{"formula": "clean surface of InGaZnO₄ in the amorphous phase", "case": "O atom (bonded to C, and to Ga of the surface) of intact adsorbed CO2, 0.86 nm⁻² coverage", "xc": "HSE06 ΔSCF on r2SCAN+rVV10 geometries", "remark": "not checked against measurements; one small patch, and a learned potential made the glass; a bond of the surface opens", "O 1s binding energy shift relative to O bonded to C in gas-phase CO₂ [eV]": -3.30}
{"formula": "SiO₂(101) (α-cristobalite, single SiOH: 4.9 nm⁻²)", "case": "O atom (in C12H15HfO; bonded to H and Hf; accepting 2 H bonds from O) of the adsorbed product of the step O-Hf(MeCp)2(OMe)* + H2O → O-Hf(MeCp)2(OH)* + MeOH (earlier: Hf(MeCp)2Me(OMe) binds at O-H and loses Me as CH4), 0.61 nm⁻² coverage", "xc": "r2SCAN ΔSCF on r2SCAN+rVV10 geometries", "remark": "not checked against measurements; the product may have lower forms", "XPS chemical shift of O 1s vs. O bonded to 2 H in H₂O(g) [eV]": -2.43, "initial-state part of BE(O 1s) − BE(1s of O bonded to 2 H in H₂O gas) [eV]": 0.49, "O 1s BE shift due to final-state effects, referenced to O with 2 bonded H neighbors in H₂O vapor [eV]": -2.92}